formula  space group  theory  bulk modulus [GPa]
orthorhombic LaYSc₂O₆ (lanthanum yttrium scandium oxide)  Pmn2₁  MACE-MPA-0 (machine-learned potential)  155
tetragonal Cs₂Ca₂PSb  P4mm  DFT-PBEsol  20
Mg5VO6  C2/m  MACE-MPA-0 (machine-learned potential)  146
tetragonal Mg-Pt-Ga compound MgPtGa₃  I4mm  MACE-MPA-0 (machine-learned potential)  73
orthorhombic La-Co-In compound La₂CoIn  Cmcm  PET-OMat-S (machine-learned potential)  41
tetragonal Mo-Ir-Al compound MoIr₅Al₄  P4/mmm  DFT-PBEsol  263
tetragonal Fe-Pt-Ni compound FePt₄Ni₃  I4/mmm  PET-OMat-S (machine-learned potential)  121
cubic Pd-Mg-Al compound Pd₄MgAl₃  Im-3m  DFT-PBEsol  154